{"compound": "amorphous InGaZnO4", "system": "O atom (neighbours Ga at 1.86 Å (which has 4 O), Zn at 1.91 Å (4 O), Zn at 2.10 Å (5 O), Ga at 2.29 Å (5 O); 2.37 Å from the defect) at an O vacancy (charge +2; the missing O was bonded to 2 In, 1 Ga and 1 Zn; nearest metals Ga at 2.2 Å, Zn at 2.4 Å, In at 2.4 Å, In at 3.0 Å and Zn at 3.4 Å)", "method": "LAK with a full core hole on r2SCAN geometries", "remark": "such values missed their lab check; a learned potential made the glass", "shift of the onset of the O K-edge absorption (relative to the same atom without the defect) [eV]": -0.85, "shift of the centroid of the O K-edge absorption (relative to the same atom without the defect) [eV]": -0.36}